Simulation summary

We ran transition-state theory on r2SCAN+rVV10 on the reaction Si-O + NH3 → Si-NH2 + H-O of one molecule with one Si-O bond in a-SiO<sub>2</sub> with a low mass density (attack on Si bonded to 4 O, cleaving one typical 1.63 Å bond to O that bridges 2 Si at 127°) (remark: not checked against measurements; the glass is a bond-switching model; other bonds change too; may be several orders of magnitude too high; includes the molecule's move from another atom, where it may react more easily; no tunnelling or back reaction) and found that its log10 of the rate constant in s⁻¹ (once the molecule is beside the bond, 25 °C) is -27.0.
We ran transition-state theory on r2SCAN+rVV10 on the reaction Si-O + HCl → Si-Cl + H-O of one molecule with one Si-O bond in BPSG oxide with atomic ratios B/Si = 3/14 and P/Si = 2/14 (simulation cell Si<sub>28</sub>B<sub>6</sub>P<sub>4</sub>O<sub>75</sub>) (for one 1.62 Å Si–O bond chosen for its low-energy transition state, attacked Si coordinated by 4 O, leaving O by 2 Si, Si–O–Si angle 137°) (remark: not checked against measurements; the glass is a bond-switching model; may be several orders of magnitude too high; rough, as the saddle's unstable mode wasn't resolved; a higher saddle may lie on the way; no tunnelling or back reaction) and found that its log10 of the rate constant in s⁻¹ (once the molecule is beside the bond, 25 °C) is -11.1 and its log10 of the rate per bond in s⁻¹ (in equilibrium with the gas at 1 bar, 25 °C) is -11.1.